Ag3Zn3In [P63/m]; DFT-PBEsol; softest optical mode frequency at q = 0 (negative if unstable) 63.17 cm^-1